DFT results

When a single Zr adatom on Cu(111) is calculated with RPBE (remark: the same calculation in r2SCAN+rVV10 missed its lab check on metal adatoms; functionals disagree on its spin), the adatom adsorption energy, E_ads = E(slab+atom) − E(slab) − E(atom) is -3.547 eV. We ran r2SCAN+rVV10 on a Zr monomer on bare GaN(10-10) (remark: this method missed its lab check on metal adatoms; the adatom is metastable, as it's lower once it enters or rearranges the surface) and found that its adatom adsorption energy, E_ads = E(slab+atom) − E(slab) − E(atom) is -5.425 eV. When a single In adatom on one-layer MoSe2 is calculated with r2SCAN+rVV10 (remark: this method missed its lab check on metal adatoms), the adatom adsorption energy, E_ads = E(slab+atom) − E(slab) − E(atom) is -1.192 eV. When one Ge atom adsorbed on Si(111) with each topmost Si atom capped by a single Cl is calculated with HSE06+D3(BJ)//r2SCAN+rVV10 (remark: not checked against measurements; the adatom is metastable, as it's lower once it enters or rearranges the surface; D3's coefficients switch near this geometry), the adatom adsorption energy, E_ads = E(slab+atom) − E(slab) − E(atom) is -1.096 eV. When a single Mn adatom on Ti(0001) under 1.5% of biaxial compression is calculated with r2SCAN+rVV10 (remark: this method missed its lab check on metal adatoms; the adatom is metastable, as it's lower once it enters or rearranges the surface; functionals disagree on its spin), the adatom adsorption energy, E_ads = E(slab+atom) − E(slab) − E(atom) is -3.206 eV. When a lone Ga ad-atom on Hf(0001) is calculated with r2SCAN+rVV10 (remark: this method missed its lab check on metal adatoms; the slab's magnetism may be an artefact), the adatom adsorption energy, E_ads = E(slab+atom) − E(slab) − E(atom) is -3.631 eV. We ran r2SCAN+rVV10 on a single Re adatom on Ta(110) (remark: this method missed its lab check on metal adatoms) and found that its adatom adsorption energy, E_ads = E(slab+atom) − E(slab) − E(atom) is -7.033 eV. We ran r2SCAN+rVV10 on one P atom on an otherwise adsorbate-free monoclinic HfO2(-111) slab (remark: not checked against measurements) and found that its adatom adsorption energy, E_ads = E(slab+atom) − E(slab) − E(atom) is -1.984 eV. We ran r2SCAN+rVV10 on a single Mo adatom on Al(111) under 3% of biaxial tension (remark: this method missed its lab check on metal adatoms; functionals disagree on its spin) and found that its adatom adsorption energy, E_ads = E(slab+atom) − E(slab) − E(atom) is -2.879 eV. We ran HSE06+D3(BJ)//r2SCAN+rVV10 on a single Ru atom adsorbed on monolayer 1T-HfSe2 (remark: the same calculation in r2SCAN+rVV10 missed its lab check on metal adatoms) and found that its adatom adsorption energy, E_ads = E(slab+atom) − E(slab) − E(atom) is -4.094 eV. When a lone F ad-atom on Rh(100) is calculated with PBEsol (remark: not checked against measurements), the adatom adsorption energy, E_ads = E(slab+atom) − E(slab) − E(atom) is -4.175 eV. We ran PBEsol on a single Pt atom adsorbed on monolayer 1T-SnS2 (remark: the same calculation in r2SCAN+rVV10 missed its lab check on metal adatoms) and found that its adatom adsorption energy, E_ads = E(slab+atom) − E(slab) − E(atom) is -5.592 eV.